DFT results

amorphous oxide of In and Zn in the atomic ratio 1:2, O atom (bonded to 2 In and 2 Zn; 2.88 Å from the defect) at an O vacancy (charge +2; the missing O was bonded to 1 In and 3 Zn; nearest metals Zn at 2.1 Å, Zn at 2.3 Å, In at 2.6 Å, Zn at 2.9 Å and Zn at 2.9 Å) by DFT-r2SCAN (remark: not checked against measurements; a learned potential made the glass; without the cell's charged background, about 0.2 eV higher per unit of positive charge; with the core hole its sign may differ) => initial-state O 1s binding-energy shift (relative to its element's mean in the defect-free film) 0.35 eV, initial-state O 1s binding-energy shift (relative to the same atom without the defect) 0.20 eV
amorphous oxide of Ga and Zn in the atomic ratio 5:1, O atom (bonded to 3 Ga; 2.71 Å from the defect) at an O vacancy holding two H (charge +2; as one H on metal and a hydroxyl; the missing O was bonded to 2 Ga and 1 Zn; nearest metals Ga at 1.8 Å, Ga at 2.1 Å, Zn at 2.5 Å, Ga at 2.9 Å and Ga at 3.1 Å) by DFT-r2SCAN (remark: not checked against measurements; a learned potential made the glass; without the cell's charged background, about 0.2 eV higher per unit of positive charge; with the core hole its sign may differ) => initial-state O 1s binding-energy shift (relative to its element's mean in the defect-free film) 0.65 eV, initial-state O 1s binding-energy shift (relative to the same atom without the defect) 0.06 eV
amorphous oxide of In and Ga in the atomic ratio 1:2, O atom (bonded to 2 In and 1 Ga; 3.75 Å from the defect) at an O vacancy (charge +2; the missing O was bonded to 2 In and 2 Ga; nearest metals In at 2.0 Å, Ga at 2.3 Å, Ga at 2.4 Å, In at 2.5 Å and In at 3.5 Å) by DFT-r2SCAN (remark: not checked against measurements; a learned potential made the glass; without the cell's charged background, about 0.2 eV higher per unit of positive charge; with the core hole its sign may differ) => initial-state O 1s binding-energy shift (relative to its element's mean in the defect-free film) -0.42 eV, initial-state O 1s binding-energy shift (relative to the same atom without the defect) 0.00 eV
amorphous oxide of In and Ga in the atomic ratio 1:5, O atom (bonded to 1 In and 2 Ga; 3.42 Å from the defect) at interstitial H (charge -1; as H on metal; nearest metals Ga at 1.5 Å, In at 2.3 Å, Ga at 2.3 Å, Ga at 3.5 Å and Ga at 3.5 Å) by DFT-r2SCAN (remark: not checked against measurements; a learned potential made the glass; usually not the lowest form at this charge; includes a lasting rearrangement of the glass; without the cell's charged background, about 0.2 eV higher per unit of positive charge; with the core hole its sign may differ) => initial-state O 1s binding-energy shift (relative to its element's mean in the defect-free film) -0.08 eV, initial-state O 1s binding-energy shift (relative to the same atom without the defect) -0.08 eV
amorphous Ga2O3, O atom (bonded to 3 Ga; 3.37 Å from the defect) at an O vacancy holding one H (charge -1; as H on metal; the missing O was bonded to 3 Ga; nearest metals Ga at 1.7 Å, Ga at 1.7 Å, Ga at 2.0 Å, Ga at 3.3 Å and Ga at 3.3 Å) by DFT-r2SCAN (remark: not checked against measurements; a learned potential made the glass; metals trap two of the electrons; without the cell's charged background, about 0.2 eV higher per unit of positive charge; with the core hole its sign may differ) => initial-state O 1s binding-energy shift (relative to its element's mean in the defect-free film) 0.18 eV, initial-state O 1s binding-energy shift (relative to the same atom without the defect) -0.01 eV
amorphous In-Ga oxide (In:Ga = 2:1), O atom (bonded to 1 In and 2 Ga; 2.96 Å from the defect) at interstitial H (charge +1; as a hydroxyl; nearest metals Ga at 2.4 Å, In at 2.6 Å, Ga at 2.7 Å, In at 2.7 Å and Ga at 2.8 Å) by DFT-r2SCAN (remark: not checked against measurements; a learned potential made the glass; without the cell's charged background, about 0.2 eV higher per unit of positive charge; with the core hole its sign may differ) => initial-state O 1s binding-energy shift (relative to its element's mean in the defect-free film) 0.63 eV, initial-state O 1s binding-energy shift (relative to the same atom without the defect) 0.19 eV
amorphous In-Ga-Zn oxide (In:Ga:Zn = 10:1:1), O atom (neighbours In at 2.05 Å (which has 5 O), In at 2.15 Å (6 O), In at 2.22 Å (6 O); 2.71 Å from the defect) at interstitial H (charge -1; as H on metal; nearest metals In at 1.8 Å, Zn at 2.2 Å, In at 2.8 Å, In at 3.2 Å and In at 3.2 Å) by DFT-r2SCAN (remark: not checked against measurements; a learned potential made the glass; usually not the lowest form at this charge; includes a lasting rearrangement of the glass; without the cell's charged background, about 0.2 eV higher per unit of positive charge; with the core hole its sign may differ) => initial-state O 1s binding-energy shift (relative to its element's mean in the defect-free film) -0.56 eV, initial-state O 1s binding-energy shift (relative to the same atom without the defect) -0.68 eV
amorphous phase of In-Ga-Zn-O with 3:1:2 cation stoichiometry, O atom (bonded to 3 In and 1 Zn; 3.17 Å from the defect) at an O vacancy holding one H (charge +1; as H on metal; the missing O was bonded to 1 In and 2 Zn; nearest metals Zn at 1.9 Å, Zn at 2.0 Å, In at 2.1 Å, In at 3.3 Å and Ga at 3.4 Å) by DFT-r2SCAN (remark: not checked against measurements; a learned potential made the glass; without the cell's charged background, about 0.2 eV higher per unit of positive charge; with the core hole its sign may differ) => initial-state O 1s binding-energy shift (relative to its element's mean in the defect-free film) -0.02 eV, initial-state O 1s binding-energy shift (relative to the same atom without the defect) 0.15 eV
amorphous oxide of In and Zn in the atomic ratio 1:5, O atom (bonded to 1 In and 3 Zn; 3.98 Å from the defect) at interstitial H (charge +1; as a hydroxyl; nearest metals Zn at 2.4 Å, Zn at 2.4 Å, Zn at 2.5 Å, Zn at 2.6 Å and Zn at 2.7 Å) by DFT-r2SCAN (remark: not checked against measurements; a learned potential made the glass; includes a lasting rearrangement of the glass; without the cell's charged background, about 0.2 eV higher per unit of positive charge; with the core hole its sign may differ) => initial-state O 1s binding-energy shift (relative to its element's mean in the defect-free film) -0.14 eV, initial-state O 1s binding-energy shift (relative to the same atom without the defect) 0.04 eV
amorphous oxide of In and Zn in the atomic ratio 2:1, O atom (bonded to 2 In and 2 Zn; 2.84 Å from the defect) at an O vacancy (charge +2; the missing O was bonded to 4 In and 1 Zn; nearest metals In at 2.3 Å, In at 2.3 Å, Zn at 2.4 Å, In at 2.4 Å and In at 2.5 Å) by DFT-r2SCAN (remark: not checked against measurements; a learned potential made the glass; without the cell's charged background, about 0.2 eV higher per unit of positive charge; with the core hole its sign may differ) => initial-state O 1s binding-energy shift (relative to its element's mean in the defect-free film) 0.12 eV, initial-state O 1s binding-energy shift (relative to the same atom without the defect) 0.27 eV
amorphous phase of In-Ga-Zn-O with 2:1:3 cation stoichiometry, O atom (bonded to 4 Zn; 2.64 Å from the defect) at interstitial H (charge -1; as H on metal; nearest metals Zn at 1.7 Å, Zn at 1.8 Å, Zn at 1.9 Å, Ga at 3.5 Å and In at 3.5 Å) by DFT-r2SCAN (remark: not checked against measurements; a learned potential made the glass; usually not the lowest form at this charge; includes a lasting rearrangement of the glass; without the cell's charged background, about 0.2 eV higher per unit of positive charge; with the core hole its sign may differ) => initial-state O 1s binding-energy shift (relative to its element's mean in the defect-free film) -0.57 eV, initial-state O 1s binding-energy shift (relative to the same atom without the defect) -0.44 eV
amorphous oxide of In and Zn in the atomic ratio 5:1, O atom (bonded to 4 In; 2.95 Å from the defect) at an O vacancy holding one H (charge +1; as H on metal; the missing O was bonded to 3 In and 1 Zn; nearest metals In at 2.1 Å, In at 2.2 Å, In at 2.6 Å, Zn at 3.3 Å and In at 3.4 Å) by DFT-r2SCAN (remark: not checked against measurements; a learned potential made the glass; without the cell's charged background, about 0.2 eV higher per unit of positive charge; with the core hole its sign may differ) => initial-state O 1s binding-energy shift (relative to its element's mean in the defect-free film) 0.51 eV, initial-state O 1s binding-energy shift (relative to the same atom without the defect) 0.04 eV
amorphous Ga-Zn oxide (Ga:Zn = 2:1), O atom (bonded to 2 Ga and 1 Zn; 2.79 Å from the defect) at interstitial H (charge -1; as a hydroxyl; nearest metals Ga at 2.5 Å, Zn at 2.5 Å, Zn at 2.5 Å, Ga at 3.0 Å and Ga at 3.0 Å) by DFT-r2SCAN (remark: not checked against measurements; a learned potential made the glass; metals trap two of the electrons; includes a lasting rearrangement of the glass; without the cell's charged background, about 0.2 eV higher per unit of positive charge; with the core hole its sign may differ) => initial-state O 1s binding-energy shift (relative to its element's mean in the defect-free film) 0.20 eV, initial-state O 1s binding-energy shift (relative to the same atom without the defect) 0.17 eV
amorphous phase of In-Ga-Zn-O with 2:3:1 cation stoichiometry, O atom (of a hydroxyl; neighbours Ga at 1.87 Å (which has 4 O), In at 2.19 Å (6 O); H at 0.989 Å; 0.99 Å from the defect) at interstitial H (charge -1; as a hydroxyl; nearest metals Ga at 2.5 Å, In at 2.7 Å, In at 2.8 Å, In at 3.0 Å and Ga at 3.0 Å) by DFT-r2SCAN (remark: not checked against measurements; a learned potential made the glass; it may ionize in a larger cell; metals trap two of the electrons, and in HSE06 such forms are almost never as stable as charge +1; without the cell's charged background, about 0.2 eV higher per unit of positive charge; with the core hole its sign may differ) => initial-state O 1s binding-energy shift (relative to its element's mean in the defect-free film) 0.04 eV, initial-state O 1s binding-energy shift (relative to the same atom without the defect) 0.65 eV
amorphous phase of In-Ga-Zn-O with 3:2:1 cation stoichiometry, O atom (bonded to 2 In, 1 Ga and 1 Zn; 3.22 Å from the defect) at interstitial H (charge -1; as H on metal; nearest metals In at 1.8 Å, In at 2.2 Å, Zn at 2.8 Å, In at 3.2 Å and Ga at 3.4 Å) by DFT-r2SCAN (remark: not checked against measurements; a learned potential made the glass; usually not the lowest form at this charge; without the cell's charged background, about 0.2 eV higher per unit of positive charge; with the core hole its sign may differ) => initial-state O 1s binding-energy shift (relative to its element's mean in the defect-free film) 0.20 eV, initial-state O 1s binding-energy shift (relative to the same atom without the defect) -0.13 eV
amorphous oxide of In and Zn in the atomic ratio 1:3, O atom (bonded to 1 In and 3 Zn; 3.15 Å from the defect) at an O vacancy holding one H (charge +1; as H on metal; the missing O was bonded to 4 Zn; nearest metals Zn at 1.9 Å, Zn at 2.0 Å, Zn at 2.0 Å, Zn at 3.0 Å and Zn at 3.5 Å) by DFT-r2SCAN (remark: not checked against measurements; a learned potential made the glass; without the cell's charged background, about 0.2 eV higher per unit of positive charge; with the core hole its sign may differ) => initial-state O 1s binding-energy shift (relative to its element's mean in the defect-free film) -0.48 eV, initial-state O 1s binding-energy shift (relative to the same atom without the defect) -0.04 eV
amorphous oxide of Ga and Zn in the atomic ratio 1:5, O atom (bonded to 2 Ga and 1 Zn; 2.86 Å from the defect) at an O vacancy (charge +2; the missing O was bonded to 1 Ga and 3 Zn; nearest metals Zn at 2.2 Å, Zn at 2.4 Å, Zn at 2.8 Å, Ga at 2.9 Å and Ga at 3.1 Å) by DFT-r2SCAN (remark: not checked against measurements; a learned potential made the glass; includes a lasting rearrangement of the glass; without the cell's charged background, about 0.2 eV higher per unit of positive charge; with the core hole its sign may differ) => initial-state O 1s binding-energy shift (relative to its element's mean in the defect-free film) -0.21 eV, initial-state O 1s binding-energy shift (relative to the same atom without the defect) -0.41 eV
amorphous In-Zn oxide (In:Zn = 1:1), O atom (neighbours Zn at 1.91 Å (which has 4 O), Zn at 1.91 Å (4 O), In at 2.11 Å (5 O); 3.05 Å from the defect) at interstitial H (charge -1; as H on metal; nearest metals Zn at 1.6 Å, Zn at 1.7 Å, In at 3.3 Å, Zn at 3.5 Å and In at 3.6 Å) by DFT-r2SCAN (remark: not checked against measurements; a learned potential made the glass; usually not the lowest form at this charge; without the cell's charged background, about 0.2 eV higher per unit of positive charge; with the core hole its sign may differ) => initial-state O 1s binding-energy shift (relative to its element's mean in the defect-free film) -0.40 eV, initial-state O 1s binding-energy shift (relative to the same atom without the defect) -0.46 eV
amorphous oxide of Ga and Zn in the atomic ratio 1:2, O atom (bonded to 1 Ga and 2 Zn; 3.78 Å from the defect) at an O vacancy with one H 3.8 Å away (charge -1; as H on metal; the missing O was bonded to 2 Ga and 1 Zn; the metals nearest to the vacant site are Zn at 1.7 Å, Ga at 1.8 Å, Zn at 2.1 Å, Zn at 2.4 Å and Zn at 2.8 Å) by DFT-r2SCAN (remark: not checked against measurements; a learned potential made the glass; metals trap two of the electrons, and in HSE06 such forms are almost never as stable as charge +1; without the cell's charged background, about 0.2 eV higher per unit of positive charge; with the core hole its sign may differ) => initial-state O 1s binding-energy shift (relative to its element's mean in the defect-free film) -0.34 eV, initial-state O 1s binding-energy shift (relative to the same atom without the defect) -0.34 eV
amorphous oxide of In and Ga in the atomic ratio 1:1, O atom (bonded to 4 In; 3.28 Å from the defect) at an O vacancy (charge 0; the missing O was bonded to 3 In and 1 Ga; nearest metals Ga at 1.6 Å, In at 2.1 Å, In at 2.3 Å, In at 2.6 Å and In at 3.2 Å) by DFT-r2SCAN (remark: not checked against measurements; a learned potential made the glass; with the core hole its sign may differ) => initial-state O 1s binding-energy shift (relative to its element's mean in the defect-free film) 0.13 eV, initial-state O 1s binding-energy shift (relative to the same atom without the defect) -0.04 eV
amorphous In-Ga-Zn oxide (In:Ga:Zn = 3:1:1), O atom (bonded to 3 In and 1 Zn; 3.37 Å from the defect) at an O vacancy (charge +2; the missing O was bonded to 3 In and 1 Zn; nearest metals In at 2.2 Å, In at 2.4 Å, Zn at 2.7 Å, In at 2.7 Å and Zn at 2.9 Å) by DFT-r2SCAN (remark: not checked against measurements; a learned potential made the glass; without the cell's charged background, about 0.2 eV higher per unit of positive charge; with the core hole its sign may differ) => initial-state O 1s binding-energy shift (relative to its element's mean in the defect-free film) 0.26 eV, initial-state O 1s binding-energy shift (relative to the same atom without the defect) 0.10 eV
amorphous phase of In-Ga-Zn-O with 2:1:2 cation stoichiometry, O atom (bonded to 1 In and 2 Ga; 2.99 Å from the defect) at interstitial H (charge -1; as H on metal; nearest metals Ga at 1.6 Å, Ga at 1.9 Å, Zn at 3.1 Å, In at 3.1 Å and Ga at 3.4 Å) by DFT-r2SCAN (remark: not checked against measurements; a learned potential made the glass; usually not the lowest form at this charge; includes a lasting rearrangement of the glass; without the cell's charged background, about 0.2 eV higher per unit of positive charge; with the core hole its sign may differ) => initial-state O 1s binding-energy shift (relative to its element's mean in the defect-free film) 0.31 eV, initial-state O 1s binding-energy shift (relative to the same atom without the defect) -0.24 eV
amorphous In2O3, O atom (bonded to 4 In; 3.34 Å from the defect) at interstitial H (charge -1; as a hydroxyl; nearest metals In at 2.6 Å, In at 2.7 Å, In at 2.7 Å, In at 2.9 Å and In at 2.9 Å) by DFT-r2SCAN (remark: not checked against measurements; a learned potential made the glass; metals trap two of the electrons, and in HSE06 such forms are almost never as stable as charge +1; includes a lasting rearrangement of the glass; without the cell's charged background, about 0.2 eV higher per unit of positive charge; with the core hole its sign may differ) => initial-state O 1s binding-energy shift (relative to its element's mean in the defect-free film) -0.05 eV, initial-state O 1s binding-energy shift (relative to the same atom without the defect) -0.21 eV
amorphous oxide of In and Ga in the atomic ratio 3:1, O atom (bonded to 3 In and 1 Ga; 3.41 Å from the defect) at interstitial H (charge +1; as a hydroxyl; nearest metals Ga at 2.4 Å, In at 2.6 Å, In at 2.7 Å, In at 3.4 Å and In at 3.6 Å) by DFT-r2SCAN (remark: not checked against measurements; a learned potential made the glass; without the cell's charged background, about 0.2 eV higher per unit of positive charge; with the core hole its sign may differ) => initial-state O 1s binding-energy shift (relative to its element's mean in the defect-free film) 0.07 eV, initial-state O 1s binding-energy shift (relative to the same atom without the defect) 0.14 eV
amorphous oxide of Ga and Zn in the atomic ratio 1:1, O atom (bonded to 2 Ga and 1 Zn; 2.49 Å from the defect) at interstitial H (charge -1; as H on metal; nearest metals Zn at 1.6 Å, Ga at 2.1 Å, Ga at 2.4 Å, Zn at 3.0 Å and Zn at 3.1 Å) by DFT-r2SCAN (remark: not checked against measurements; a learned potential made the glass; usually not the lowest form at this charge; without the cell's charged background, about 0.2 eV higher per unit of positive charge; with the core hole its sign may differ) => initial-state O 1s binding-energy shift (relative to its element's mean in the defect-free film) 0.00 eV, initial-state O 1s binding-energy shift (relative to the same atom without the defect) -0.11 eV
amorphous phase of In-Ga-Zn-O with 1:4:1 cation stoichiometry, O atom (bonded to 1 In, 2 Ga and 1 Zn; 3.55 Å from the defect) at interstitial H (charge -1; as H on metal; nearest metals Zn at 1.7 Å, Zn at 1.7 Å, Ga at 2.6 Å, Ga at 3.1 Å and In at 3.3 Å) by DFT-r2SCAN (remark: not checked against measurements; a learned potential made the glass; usually not the lowest form at this charge; without the cell's charged background, about 0.2 eV higher per unit of positive charge; with the core hole its sign may differ) => initial-state O 1s binding-energy shift (relative to its element's mean in the defect-free film) 0.18 eV, initial-state O 1s binding-energy shift (relative to the same atom without the defect) -0.23 eV
amorphous phase of In-Ga-Zn-O with 1:3:6 cation stoichiometry, O atom (bonded to 1 Ga and 3 Zn; to 1 Ga and 2 Zn without the defect; 2.46 Å from the defect) at interstitial H (charge -1; as H on metal; nearest metals Zn at 1.7 Å, Ga at 1.7 Å, Zn at 2.5 Å, Zn at 2.9 Å and Zn at 3.1 Å) by DFT-r2SCAN (remark: not checked against measurements; a learned potential made the glass; usually not the lowest form at this charge; without the cell's charged background, about 0.2 eV higher per unit of positive charge; with the core hole its sign may differ) => initial-state O 1s binding-energy shift (relative to its element's mean in the defect-free film) -0.67 eV, initial-state O 1s binding-energy shift (relative to the same atom without the defect) -0.14 eV
amorphous In-Ga-Zn oxide (In:Ga:Zn = 5:1:6), O atom (bonded to 1 Ga and 3 Zn; 2.75 Å from the defect) at an O vacancy holding two H (charge +2; as one H on metal and a hydroxyl; the missing O was bonded to 2 In and 1 Ga; nearest metals Ga at 1.8 Å, In at 2.3 Å, In at 2.4 Å, Zn at 3.4 Å and Zn at 3.7 Å) by DFT-r2SCAN (remark: not checked against measurements; a learned potential made the glass; without the cell's charged background, about 0.2 eV higher per unit of positive charge; with the core hole its sign may differ) => initial-state O 1s binding-energy shift (relative to its element's mean in the defect-free film) 0.36 eV, initial-state O 1s binding-energy shift (relative to the same atom without the defect) -0.39 eV
amorphous phase of In-Ga-Zn-O with 1:1:2 cation stoichiometry, O atom (bonded to 2 Ga and 1 Zn; 3.37 Å from the defect) at an O vacancy with one H 2.2 Å away (charge -1; as H on metal; the missing O was bonded to 2 Ga and 1 Zn; the metals nearest to the vacant site are Ga at 1.6 Å, Zn at 1.7 Å, Ga at 2.7 Å, Zn at 3.1 Å and Zn at 3.2 Å) by DFT-r2SCAN (remark: not checked against measurements; a learned potential made the glass; metals trap two of the electrons, and in HSE06 such forms are almost never as stable as charge +1; includes a lasting rearrangement of the glass; without the cell's charged background, about 0.2 eV higher per unit of positive charge; with the core hole its sign may differ) => initial-state O 1s binding-energy shift (relative to its element's mean in the defect-free film) 0.01 eV, initial-state O 1s binding-energy shift (relative to the same atom without the defect) -0.55 eV
amorphous phase of In-Ga-Zn-O with 1:2:1 cation stoichiometry, O atom (bonded to 1 In, 1 Ga and 2 Zn; 2.81 Å from the defect) at an O vacancy holding one H (charge +1; as H on metal; the missing O was bonded to 2 In and 1 Ga; nearest metals Ga at 1.9 Å, In at 2.3 Å, In at 2.3 Å, Zn at 3.0 Å and In at 3.7 Å) by DFT-r2SCAN (remark: not checked against measurements; a learned potential made the glass; without the cell's charged background, about 0.2 eV higher per unit of positive charge; with the core hole its sign may differ) => initial-state O 1s binding-energy shift (relative to its element's mean in the defect-free film) 0.75 eV, initial-state O 1s binding-energy shift (relative to the same atom without the defect) 0.31 eV
InGaZnO4 quenched into the amorphous state at 3 K ps⁻¹, O atom (bonded to 1 Ga and 3 Zn; 3.26 Å from the defect) at an O vacancy with one H 3.6 Å away (charge -1; as H on metal; the missing O was bonded to 2 In and 1 Zn; the metals nearest to the vacant site are Zn at 1.4 Å, Ga at 1.5 Å, In at 2.4 Å, Zn at 2.9 Å and Zn at 3.5 Å) by DFT-r2SCAN (remark: not checked against measurements; a learned potential made the glass; metals trap two of the electrons, and in HSE06 such forms are almost never as stable as charge +1; without the cell's charged background, about 0.2 eV higher per unit of positive charge; with the core hole its sign may differ) => initial-state O 1s binding-energy shift (relative to its element's mean in the defect-free film) 0.03 eV, initial-state O 1s binding-energy shift (relative to the same atom without the defect) -0.17 eV
amorphous phase of In-Ga-Zn-O with 1:1:4 cation stoichiometry, O atom (bonded to 2 In and 2 Zn; 3.42 Å from the defect) at an O vacancy holding one H (charge +1; as H on metal; the missing O was bonded to 1 In, 1 Ga and 2 Zn; nearest metals Ga at 1.8 Å, Zn at 2.0 Å, In at 2.5 Å, Zn at 2.6 Å and Ga at 3.2 Å) by DFT-r2SCAN (remark: not checked against measurements; a learned potential made the glass; without the cell's charged background, about 0.2 eV higher per unit of positive charge; with the core hole its sign may differ) => initial-state O 1s binding-energy shift (relative to its element's mean in the defect-free film) 0.21 eV, initial-state O 1s binding-energy shift (relative to the same atom without the defect) 0.19 eV